DFT results

Calculations on HfTaC2 [P4/nmm] with r2SCAN+rVV10 yield a theoretical density of 13.64 g/cm³, an energy relative to competing phases of 33 meV/atom, a crystal binding energy relative to isolated atoms of 8.54 eV per atom and a DOS at the Fermi level of 0.22 per eV per atom. As measured, Ta0.5Hf0.5C (alloy, rock salt, Fm-3m) has a density of 13.6 g/cm³ (X-ray diffraction). With anisotropic Eliashberg theory in PBEsol, we obtain for tetragonal ThNb2Si2C [P4/mmm] an anisotropic Eliashberg T_c of 1.1 K. Calculations on KBe2Br3Cl2 [C2] with DFT (PBEsol) yield a high-frequency relative permittivity of 2.99, a wavenumber of the lowest optical phonon at the Γ point of 36 cm^-1, a max. Gamma-point phonon frequency (incl. LO/TO splitting) of 639 cm^-1 and a total bandwidth of hyperbolic dispersion of 211 cm^-1. With hybrid DFT (HSE06), we obtain for tetragonal BiAlO3 (bismuth aluminum oxide) [P4mm] a calculated direct band gap of 3.54 eV. Calculations on monoclinic Cs2PbSe2 (cesium lead selenide) [C2/c] with DFT (PBE) yield a calculated direct band gap of 1.64 eV. Calculations on hexagonal CaPdP (calcium palladium phosphide) [P-6m2] (wavelength: 800, thickness: 10) with PBEsol, from the optical spectrum yield a Drude plasma frequency of 5.30 eV. With DFT (r2SCAN), we obtain for La4As3Te [Pm-3m] a formation enthalpy of -1.84 eV per atom. With DFT (r2SCAN), we obtain for cubic Sr3CaPd intermetallic [Pm-3m] a magnetic moment per atom of 0.00 μ_B/atom. Calculations on rhombohedral KLaO2 (potassium lanthanum oxide) [R-3m] with HSE06, of the electrons alone, at long wavelengths yield a n_max − n_min of 0.169 and an index of refraction (n) of 1.815. Calculations on Li3VO4 [Pmn21] with DD-r2SCANH yield a bandgap difference (lowest direct − fundamental, DD-r2SCANH) of 0.07 eV. With r2SCAN+rVV10, we obtain for orthorhombic ThReAl intermetallic [Imma] a magnetic moment per atom of 0.00 μ_B/atom. With DFT (r2SCAN), we obtain for tetragonal NaTlS2 (sodium thallium sulfide) [I4/mcm] a high-frequency relative permittivity of 6.43, a minimum optical vibrational frequency of 21 cm^-1, a max. Gamma-point phonon frequency (incl. LO/TO splitting) of 316 cm^-1 and an in-phase vibration frequency of Na and its periodic replicas of 98 cm^-1. Calculations on tetragonal KIn2Sn2 intermetallic [I4/mmm] with DFT (r2SCAN) yield a theoretical density of 5.29 g/cm³, an energy relative to competing phases of 23 meV/atom, a crystal binding energy relative to isolated atoms of 2.65 eV per atom and a DOS at the Fermi level of 0.24 per eV per atom. With r2SCAN+rVV10, we obtain for rhombohedral Pd2AuTe3Se3 [R3] a total solar absorptance of a smooth, flat surface of 23 %, a −ε_1/ε_2 at 633 nm of 1.23, an optical reflectance for 633 nm light of 80 %, a visible light transmittance of a film 10 nm thick of 20 %, a ΔR between polarizations at 633 nm of 4 points and an average interband ε_2 from 800 to 2500 nm of 59.5. With r2SCAN+D4, we obtain for monoclinic arsenic monosulfide [C2/c] a magnetic moment per atom of 0.00 μ_B/atom. With DFT (r2SCAN), we obtain for tetragonal Li2CuSn2 intermetallic [I41/amd] a phonon-limited resistivity along the most conductive direction at 300 K of 11.45 micro-ohm cm, an electrical resistivity anisotropy ratio (max/min) of 1.27, a phonon-limited resistivity at 77 K from the Ziman formula (r2SCAN) of 1.90 micro-ohm cm, a phonon-limited temperature coefficient of resistivity α (r2SCAN, 300 K) of 0.37 % per K, a Drude mean free time of electrons at 300 K from the r2SCAN functional of 15.4 fs and a ħω_p (r²SCAN) of 5.07 eV. With hybrid DFT (HSE06), we obtain for trigonal BeZrN2 (beryllium zirconium nitride) [P3m1] a calculated band gap of 2.96 eV. With DFT (r2SCAN), we obtain for cubic CaCd3 intermetallic [Pm-3m] a total solar absorptance of a smooth, flat surface of 12 %, a −ε_1/ε_2 at 532 nm of 4.01, an optical reflectance for 532 nm light of 89 %, a visible light transmittance of a film 10 nm thick of 42 % and a ΔR between polarizations at 532 nm of 0 points. With DFT (r2SCAN), we obtain for rhombohedral PbGeTe2 [R3m] (temperature: 300, carriers: holes, doping: 19) a valence-band deformation potential of 2.9 eV and a high-frequency dielectric constant ε_∞ used in the AMSET calculation of 29.2. Calculations on ZnBe(SeCN)4 [P21] with DFT (r2SCAN) yield a volume per atom of 23.1 A^3/atom. Calculations on tetragonal SrCoSi (strontium cobalt silicide) [P4/nmm] with r2SCAN+rVV10 yield a magnetic moment per atom of 0.00 μ_B/atom. With r2SCAN+rVV10, we obtain for orthorhombic CsAuO (cesium gold oxide) [Cmcm] a theoretical density of 6.58 g/cm³, an energy relative to competing phases of 56 meV/atom and a crystal binding energy relative to isolated atoms of 3.38 eV per atom. Experimentally, CsAuO (tetragonal, KAgO type, I-4) has a density of 7.21 g/cm³ (X-ray). Calculations on monoclinic Ag2Cd5In4Se12 (silver cadmium indium selenide) [P21] with r2SCAN+rVV10 yield a volume per atom of 28.2 A^3/atom. With DFT (r2SCAN), we obtain for HfZrCu [P4/nmm] a formation enthalpy of -0.14 eV per atom.